Calculated properties

Pm-3m TaIr3(111) on C2/c Nb2O5(100) by r²SCAN+rVV10 (remark: this method failed a lab check: work of separation) -> work of separation 2.22 J/m²
a-ZrO2/rhenium interface by r²SCAN (remark: a learned potential made the glass; this method failed a lab check: effective work function on HfO₂) -> effective work function 4.30 eV